First-principles data

Crystal & Symmetry & Functional & Reflectance trough wavelength [nm] & Reflectivity at the dip [%] \\
\hline
Ti2NiPtCu2Al2 & P-4m2 & r2SCAN & 430 & 40 \\
ZrAu2Zn3 & P6/mmm & r2SCAN & 450 & 42 \\
YGaSn & P3m1 & r2SCAN & 510 & 49 \\
Ba4RhAuZn2 & P-6m2 & r2SCAN+rVV10 & 430 & 46 \\
YTiIr2 & Fm-3m, #225 & r2SCAN & 480 & 40 \\
SrMnNiP2 & I-4m2, #119 & r2SCAN & 490 & 32 \\
Hf3NbB4 & Amm2, #38 & r2SCAN & 420 & 39 \\
Nb2MoCu & P4/mmm, #123 & r2SCAN & 470 & 55 \\
Ca2LaAg3 & Cmmm, #65 & r2SCAN & 560 & 46 \\
Nd6Mg23C & Fm-3m, #225 & r2SCAN & 700 & 62 \\
MnRhAu2 & P4/mmm & r2SCAN & 410 & 56 \\
La4SnAs2S & P2/m, #10 & r2SCAN+rVV10 & 630 & 31 \\
SrLaAuSi3 & Fmmm, #69 & r2SCAN & 650 & 41 \\
In5S7 & C2/m & r2SCAN & 450 & 24 \\
Sr2Au3Sn6 & P-62m & r2SCAN & 520 & 55 \\
BaCa2Au6 & Immm, #71 & r2SCAN & 710 & 45 \\